Simulation summary

We ran r2SCAN ΔSCF on an O atom (neighbours Ga at 1.88 Å (which has 4 O), In at 2.12 Å (5 O), In at 2.20 Å (6 O); 3.09 Å from the defect) at an O vacancy holding one H (charge -1; as H on metal; the missing O was bonded to 1 In and 2 Ga; nearest metals Ga at 1.6 Å, In at 2.3 Å, Ga at 2.6 Å, Zn at 3.5 Å and Ga at 3.5 Å) in a-InGaZnO$_4$ at a low density of 5.53 g/cm³ (remark: not checked against measurements; a learned potential made the glass; metals trap two of the electrons, and in HSE06 such forms are almost never as stable as charge +1; includes a lasting rearrangement of the glass; without the cell's charged background, about 0.2 eV higher per unit of positive charge) and found that its O 1s core-level shift (CLS) from the mean O binding energy in the pristine film is -0.10 eV.
We ran r2SCAN ΔSCF on r2SCAN+rVV10 geometries on an N atom (in C9H22N3, which has no bond to the surface; bonded to H and 2 C; donating an H bond to O) of reacted N,N'-diisopropyl-N'',N''-dimethylguanidine (turned into C9H22N3 (with H from the slab, with no bond to the surface)) on low-cristobalite SiO$_2$ (101) facet terminated by single silanols at 4.9/nm² (coverage 0.61 × 10¹⁴ cm⁻²) (remark: not checked against measurements; other products may be lower) and found that its core-level N 1s binding-energy shift (relative to N bonded to H and 2 C in gaseous Hguan) is 0.59 eV, its initial-state part of the N 1s shift (relative to N bonded to H and 2 C in gaseous Hguan) is 1.46 eV and its final-state (screening) part of the N 1s shift (relative to N bonded to H and 2 C in gaseous Hguan) is -0.87 eV.